When neutral Si<sub>Co</sub> in IrCoSi<sub>2</sub> [P2<sub>1</sub>] (periodic cell with 32 atoms) is calculated with DFT (PBE), the mean outward shift of the defect site's first shell of neighbours is 0.037 Å and the largest shift of a host atom is 0.318 Å.
When neutral As<sub>P</sub> (site 3 of 3) in Ga<sub>2</sub>AsP [P3m1] (periodic cell with 36 atoms) is calculated with DFT (PBEsol), the mean outward shift of the defect site's first shell of neighbours is 0.064 Å and the largest shift of a host atom is 0.065 Å.
When neutral V<sub>Al</sub> (next to 1 As and 3 P) in Al<sub>2</sub>PAs [R3m] (periodic cell with 28 atoms) is calculated with DFT (PBE), the mean outward shift of the defect site's first shell of neighbours is 0.020 Å and the largest shift of a host atom is 0.188 Å.
We ran r2SCAN meta-GGA on neutral In<sub>P</sub> (site 2 of 2) in In<sub>3</sub>P<sub>2</sub>As [P3m1] (periodic cell with 24 atoms) and found that its mean outward shift of the defect site's first shell of neighbours is 0.172 Å and its largest shift of a host atom is 0.192 Å.
We ran r2SCAN meta-GGA on a neutral Se vacancy (site 2 of 2) in Zn3S2Se [P3m1] (36-atom cell) and found that its mean outward shift of the defect site's first shell of neighbours is -0.408 Å and its largest shift of a host atom is 0.456 Å.
When neutral V<sub>Ga</sub> in LaPd<sub>2</sub>Ga<sub>3</sub> [P6/mmm] (periodic cell with 36 atoms) is calculated with r2SCAN meta-GGA, the mean outward shift of the defect site's first shell of neighbours is -0.054 Å and the largest shift of a host atom is 0.076 Å.
When neutral V<sub>O</sub> (next to 4 Mg and 2 Zn) in Mg<sub>2</sub>CdZnO<sub>4</sub> [P4/mmm] (periodic cell with 32 atoms) is calculated with DFT (PBE), the mean outward shift of the defect site's first shell of neighbours is 0.003 Å and the largest shift of a host atom is 0.302 Å.
We ran DFT (PBEsol) on neutral V<sub>Lu</sub> in LuGaO<sub>3</sub> [C2/m] (periodic cell with 30 atoms) and found that its mean outward shift of the defect site's first shell of neighbours is 0.255 Å and its largest shift of a host atom is 0.635 Å.